Relaxed structures from a DFT study of the aqueous cleavage of the Si-C bond of Si(CH2SiH3)(OH)2-CH2SiH3 (a cluster model of SiC or SiCO) by acid hydrolysis with H3O⁺; 3 further explicit waters

They can include metastable forms and fragments. Learned potentials proposed many of the starting structures.

The products' complex (2 C, 21 H, 6 O and 3 Si atoms, charge +1, singlet), relaxed in B3LYP-D4 in a continuum of water:
32
pbc="F F F"
O -1.263 0.781 -0.414
Si -0.847 -0.432 0.577
O -1.176 -0.103 2.145
C 0.863 -1.085 0.46
Si 1.587 -1.336 -1.255
C 1.957 2.527 0.476
Si 3.742 2.043 0.203
O -4.119 -1.379 -0.986
O -1.163 -4.091 0.004
O -1.423 3.28 0.494
O -1.857 -1.693 0.031
H -1.306 1.722 -0.088
H -2.807 -1.537 -0.392
H 0.887 -2.058 0.985
H 1.53 -0.411 1.023
H 2.921 -1.979 -1.158
H 1.736 -0.04 -1.961
H 0.703 -2.214 -2.067
H 1.329 2.154 -0.347
H 1.857 3.624 0.52
H 4.25 2.582 -1.087
H 4.612 2.564 1.291
H 3.895 0.564 0.169
H -4.766 -1.054 -0.337
H -4.109 -0.711 -1.692
H -1.949 3.86 -0.079
H -0.595 -4.261 -0.767
H -1.916 -4.698 -0.094
H -2.025 0.298 2.388
H -0.543 3.689 0.518
H -1.582 -2.71 0.02
H 1.577 2.105 1.42
